{"formula": "beta-carborundum", "case": "N-for-C substitution neighboring a B-for-Si substitution, 3C, charge state 0, point group C3v", "xc": "HSE06 at r2SCAN's lattice", "mean distance from B to 3 C neighbours (for the defect's B) [Å]": 1.659, "mean distance from N to 3 Si neighbours (for the defect's N) [Å]": 1.804}
{"formula": "C", "sg": "Fd-3m", "case": "B on C's site next to Mg on C's site, charge -1, C3v symmetry", "xc": "PBEsol at r2SCAN's lattice", "mean distance from B to 3 C neighbours (for the defect's B) [Å]": 1.517}